Computed values

rutile MnO₂ was studied in r²SCAN+U, where its Gibbs free energy of OH adsorption equals 1.29 eV, its O₂ evolution overvoltage equals 1.01 V, its Gibbs free energy change for converting adsorbed OH to adsorbed O equals 2.24 eV and its abs(ΔG_O* − ΔG_OH* − 1.6 eV) equals 0.64 eV. Within r²SCAN+U, Cr1 Ga1 Mo2 O8 (Cm, monoclinic) is found to have a Gibbs free energy of OH adsorption of 0.20 eV, an O₂ evolution overvoltage of 0.68 V, a Gibbs free energy change for converting adsorbed OH to adsorbed O of 1.41 eV and an abs(ΔG_O* − ΔG_OH* − 1.6 eV) of 0.19 eV. Within r²SCAN+U, alpha-LiVO(PO₄) is found to have a Gibbs free energy of OH adsorption of 0.85 eV, an O₂ evolution overvoltage of 1.53 V and a Gibbs free energy change for converting adsorbed OH to adsorbed O of 1.24 eV. B2 Mn1 O6 Sn1 (R-3, rhombohedral) was studied in r²SCAN+U, where its Gibbs free energy of OH adsorption equals 1.47 eV. Fe3 O8 Rh1 Zn2 (P4₃32, cubic) was studied in r²SCAN+U, where its Gibbs free energy of OH adsorption equals 0.61 eV, its O₂ evolution overvoltage equals 0.59 V and its Gibbs free energy change for converting adsorbed OH to adsorbed O equals 1.03 eV. Mn1 O1 (I-4m2, tetragonal) was studied in r²SCAN+U, where its Gibbs free energy of OH adsorption equals 0.55 eV. α-Sr₂Cu(BO₃)₂ was studied in r2SCAN, where its Gibbs free energy of OH adsorption equals 0.90 eV, its O₂ evolution overvoltage equals 1.10 V, its Gibbs free energy change for converting adsorbed OH to adsorbed O equals 2.33 eV and its abs(ΔG_O* − ΔG_OH* − 1.6 eV) equals 0.73 eV.